Q: What does r2SCAN molecular dynamics give for one impact of a neutral 6.8 eV Xe atom on bare Pt(111) slab (incident at 30° from the normal, on a line that passes 0.61 Å from Pt at the top and 0.42 Å from Pt 2.3 Å below the top, slab at 0 K, at the moment of the greatest force on the projectile) (remark: one trajectory, not a mean)?
A: The projectile force F_proj is 13.5 eV/Å, the distance r from the incident particle to the nearest Pt atom is 2.14 Å, the depth of the projectile relative to the highest host atom (positive below, negative above) is -1.62 Å and the kinetic energy of the projectile is 1.34 eV.